{"formula": "ordered Cs2Sb1.5AsP0.5", "sg": "Cm, #8", "xc": "LDA", "remark": "doubtful: it includes the strain energy of another functional's geometry", "energy of mixing from Cs4Sb3P3 and Cs4Sb3As3 in the Cm structure [meV/atom]": 0.265}